Simulation summary

crystal  case  functional  remark  participation of the named motion in the band [%]
amorphous SiO2 surface with 4.1 OH groups per nm²  band of the rock of CH3 bonded to Si (mixed with the antisymmetric Si-C stretch of CH3 bonded to Si; the lower in wavenumber of 2 such; one mode per cell) at the reacting site after the step O-H* + SiMe3(OEt) → O-SiMe2(OEt)* + CH4, 1.5 nm² surface cell  r²SCAN+rVV10  one small patch, and a learned potential made the glass; the product may have lower forms  66
(0001)-oriented β-Si3N4 with 6.0 NH2 and 6.0 NH surface species per nm²  band of the wag of NH2 bonded to two Si (one mode per cell) at the reacting site after the step N-MoF5* + N2H4 → N-MoF4(NHNH2)* + HF (earlier: MoF6 binds at N-H and loses F as HF; one surface proton had also moved), 1.5 nm² surface cell  r²SCAN+rVV10  the product may have lower forms  70